Calculated properties

| Compound | Space group | Case | Functional | Remark | Result |
|---|---|---|---|---|---|
| chalcopyrite zinc tin diarsenide | I-42d | Ni_Zn, on 1 of 8 sublattice sites | HSE06 | doubtful: the run may have ended in a false, metastable or unconverged electronic or spin state | calculated E_gap (HOMO-LUMO) 0.000 eV; total magnetic moment per cell 0.250 μB; maximum local spin moment 0.344 μB |
| tetragonal ordered Sn0.5Ge0.0625Si0.4375 | P-4 | V_Sn⁰ (site 4 of 4), periodic cell with 32 atoms | HSE06 | - | calculated E_gap (HOMO-LUMO) 0.000 eV |
| monoclinic LiH3NI | P2_1 | V_H⁰ (site 2 of 3), periodic cell with 48 atoms | HSE06+D3(BJ) | - | calculated E_gap (HOMO-LUMO) 2.746 eV; total magnetic moment per cell 1 μB; maximum local spin moment 0.311 μB |
| trigonal AcAuAsH | P3m1 | V_Ac⁰, periodic cell with 32 atoms | rSCAN | - | calculated E_gap (HOMO-LUMO) 0.000 eV |
| hexagonal KZnP | P6_3/mmc | Sn_P, on 1 of 8 sublattice sites | PBEsol | doubtful: the moment doesn't fit the electron count, so bands are partly filled on this k-mesh | calculated E_gap (HOMO-LUMO) 0.000 eV |
| Ta2VO6 | P42/mnm | Lu substituting for Ta, 1 in 8 | PBE0 | not the ground state | calculated E_gap (HOMO-LUMO) 0.957 eV; total magnetic moment per cell 10 μB; maximum local spin moment 2.222 μB |
| hexagonal Mo3VTe8 | P-6m2 | Se_Te (site 3 of 4), on 1 of 24 sublattice sites | r2SCAN | - | calculated E_gap (HOMO-LUMO) 0.075 eV |
| trigonal TiPtS3Se | P3m1 | P_S (site 3 of 3), on 1 of 12 sublattice sites | r2SCAN+D3(BJ)-ATM | - | calculated E_gap (HOMO-LUMO) 0.000 eV |
| baddeleyite (zirconium oxide) | - | Rh_Zr, on 1 of 8 sublattice sites | DD-RSH-CAM | - | calculated E_gap (HOMO-LUMO) 3.518 eV; total magnetic moment per cell 1 μB; maximum local spin moment 0.690 μB |
| orthorhombic MgCrGaS4 | Imma | Sb_S (next to 1 Cr, 2 Ga and 1 Mg), on 1 of 16 sublattice sites | HSE06 | - | calculated E_gap (HOMO-LUMO) 0.000 eV; total magnetic moment per cell 11 μB; maximum local spin moment 3.114 μB |
| monoclinic Pt4S4SeTe3 | Cm | As_S (site 1 of 3), on 1 of 12 sublattice sites | optB88-vdW | - | calculated E_gap (HOMO-LUMO) 0.000 eV |
| cubic Co4B6O13 | I-43m | Fe_Co, on 1 of 8 sublattice sites | HSE06 | not the ground state | calculated E_gap (HOMO-LUMO) 2.353 eV; total magnetic moment per cell 25 μB; maximum local spin moment 3.659 μB |
| monoclinic Hg2ZnS2Se | Cm | Sb_S (site 4 of 4), on 1 of 12 sublattice sites | HSE06 | doubtful: a missing or small moment may come from starting with too little spin, or none | calculated E_gap (HOMO-LUMO) 0.000 eV |
| H2FePO5 | C2/c | - | PBEsol | not the ground state | calculated E_gap (HOMO-LUMO) 0.161 eV |
| trigonal YScAlN3 | P3m1 | V_N⁰ (site 2 of 6), periodic cell with 48 atoms | DD-r2SCANH | - | calculated E_gap (HOMO-LUMO) 0.000 eV |
| triclinic Cs6Na3Ir3O2Cl16 | P1 | middle dopant–dopant configuration | r2SCAN+D3(BJ) | - | calculated E_gap (HOMO-LUMO) 0.658 eV |